First-principles data

HISS+SOC gives the (010) surface of Be2ZnTe3 in Cc (18.3 Å film) (remark: doubtful: it includes the strain energy of another functional's geometry) an E_surf of 0.39 J/m^2.
DFT-r2SCAN predicts that the (010) surface of La2Sb in Pnma (10.1 Å film) has a DOS near E_F (about ±0.2 eV) of 1.214 states/eV per atom.
MACE-MPA-0 (machine-learned potential) predicts that a Ga-for-Zn substitution (site 5 of 7) in CdZn7Te8 in #156 (substituted fraction x = 1/21) has an energy of substitution of 0.55 eV.
DFT-HSE06 gives neutral antisite Mg on the As sublattice in MgRh6SiAs3 in #187 (supercell of 33 atoms) a DOS near E_F (about ±0.4 eV) of 0.304 states/eV per atom.
DFT-HSE06 gives Ti3Ir2NiAl3 in #189 (remark: doubtful: the average over energy may be far from the value at the Fermi level itself, and can even change the other way) a DOS near E_F (about ±0.4 eV) of 0.156 states/eV per atom.
vdW-DF2 gives the (010) surface of TiMo3 in P21/m (4.4 Å film) a WF of 4.70 eV.
PET-OMat-S (machine-learned potential) predicts that Co2ZrGe2 in #69 has a cell volume per atom of 14.7 Å³ per atom.
HSEsol gives the (100) surface of Ce2Pd2Pb in #127 (3.9 Å thick film) (remark: doubtful: it includes the strain energy of another functional's geometry) an E_surf of 1.43 J/m^2.
HSEsol gives a 2D sheet of In2Ga4Te3S3 (remark: doubtful) an ionization potential (IP) of 6.05 eV.
DFT-HSE06 predicts that the (100) surface of La3Ni7Cu2 in #12 (12.3 Å thick film) (remark: doubtful: it includes the strain energy of another functional's geometry) has an E_surf of 1.28 J/m^2.
WC gives a neutral Sr vacancy defect in Sr2Au4AlSn3 in #115 (supercell of 30 atoms) a DOS near E_F (about ±0.4 eV) of 0.427 states/eV per atom.
MS2 predicts that HfVTa2Ge2 in #107 has a computed band-gap energy of 0.00 eV.
DFT-HSE06 gives an Ir-for-Sn substitution in Ca2SnO4 in #55 (substituted fraction x = 1/4) a computed HOMO-LUMO gap of 1.826 eV, a net spin magnetisation per cell of 1 Bohr magnetons and a largest atomic spin magnetic moment of 0.602 Bohr magnetons.
DFT-HSE06 predicts that the (100) surface of CuClI in #2 (12.1 Å thick film) has a DOS near E_F (about ±0.2 eV) of 0.569 states/eV per atom.
TM predicts that TaNbSn2S4Se4 in #2 (remark: doubtful: it includes the strain energy of another functional's geometry) has an E_f of -0.69 eV per atom.
DFT-HSE06 gives a neutral Ge vacancy defect in Ca2Zn2SiGe in #187 (relative to the pure elements, supercell of 24 atoms) (remark: doubtful: it includes the strain energy of another functional's geometry) a defect formation enthalpy ΔH_f of 2.41 eV.
DFT-PBEsol gives a Bi-for-Se substitution (site 2 of 2) in Cd2Zn2SSe3 in #38 (substituted fraction x = 1/12) (remark: doubtful: the moment doesn't fit the electron count, so bands are partly filled on this k-mesh) a net spin magnetisation per cell of 0.852 Bohr magnetons and a largest atomic spin magnetic moment of 0.178 Bohr magnetons.
DFT-PBEsol predicts that the (100) surface of Ti2Co2Al in #127 (13.5 Å thick film) has a WF of 3.78 eV.
DFT (LDA) predicts that the (100) surface of Rb2HgGeSe4 in #82 (15.5 Å thick film) has an E_vac − E_CBM of 4.15 eV.
HISS predicts that the (110) surface of AgAlO2 in #122 (10.5 Å thick film) has a computed smallest valence-to-conduction band gap at the same k-point of 3.357 eV.
DFT (LDA) predicts that RhAsS in #29 has a computed largest E_g near the Fermi energy of 1.090 eV and a computed HOMO-LUMO gap of 1.090 eV. In experiments on RhAsS (phase not stated), the band gap is 1.2 eV.
B1WC gives a neutral As vacancy in GaAl3P2As2 in Amm2 (32-atom cell) (remark: doubtful: the moment doesn't fit the electron count, so bands are partly filled on this k-mesh) a computed largest E_g near the Fermi energy of 0.879 eV, a computed HOMO-LUMO gap of 0.000 eV, a net spin magnetisation per cell of 0.500 Bohr magnetons and a largest atomic spin magnetic moment of 0.042 Bohr magnetons.
DFT-PBEsol gives CoAl6Si2 in #157 a DOS near E_F (about ±0.4 eV) of 0.264 states/eV per atom.
DFT-PBEsol predicts that the (110) surface of VWCr2 in #225 (4.2 Å thick film) has an E_surf of 3.38 J/m^2.
HISS predicts that a (10-10) film of Nb2CoAl3 (about 13 Å thick (on the ordered crystal's own axes)) has a WF of 3.98 eV.
DFT-r2SCAN gives Co substituting for Ag (site 2 of 2) in Ag3PS4 in Pmn21 (1 in 12) a net spin magnetisation per cell of 2 Bohr magnetons and a largest atomic spin magnetic moment of 1.833 Bohr magnetons.
DFT-PBEsol gives the (101) surface of SrNi4In2 in #140 (11.0 Å thick film) a WF of 3.66 eV.
DFT-r2SCAN gives a Cr-for-In substitution in In2S3 in #167 (substituted fraction x = 1/12) a unit cell dimension a of 6.557 Å, a c-axis length of 17.61 Å, an average bond length at the dopant site (6 nearest neighbors) of 2.462 Å and a volume change per atom of -2.088 %.
DFT-PBEsol gives the (11-20) surface of ScTlGeBr6 in #149 (14.0 Å thick film) an E_surf of 0.16 J/m^2.
DFT-HSE06 gives BaAg2HfSe4 in #23 a computed smallest valence-to-conduction band gap at the same k-point of 2.028 eV.
DFT-HSE06 predicts that the (110) surface of Mo2RuCu in P4mm (4.5 Å film) (remark: doubtful) has a DOS near E_F (about ±0.2 eV) of 0.589 states/eV per atom.
DFT-HSE06 predicts that a neutral P interstitial in Na3Ca3AlP4 in P63mc (44-atom cell) has a computed HOMO-LUMO gap of 0.722 eV, a net spin magnetisation per cell of 1 Bohr magnetons and a largest atomic spin magnetic moment of 0.248 Bohr magnetons.